- cubic InP in F-43m, #216, As substituting for P at the P core of a 90° Shockley partial, Burgers vector 1/6⟨112⟩, line along ⟨110⟩, glide plane (111), core structure: glide set, with the double-period reconstruction, one defect per 16.7 Å of line: HSE06 on r2SCAN geometries (remark: the same calculation in r2SCAN missed its lab check in Si) binding energy to the dislocation in charge state 0 (positive = attractive) 0.10 eV
- BAs in F-43m, Cd on B's site at the As core of the 90° Shockley partial, Burgers vector 1/6⟨112⟩, line along ⟨110⟩, glide plane (111), core structure: glide set, with the double-period reconstruction, one defect per 13.5 Å of line: HSE06 on r2SCAN geometries (remark: the same calculation in r2SCAN missed its lab check in Si; includes the potential of a charged line, which depends on the cell) binding energy to the dislocation in charge state -1 (positive = attractive) 2.49 eV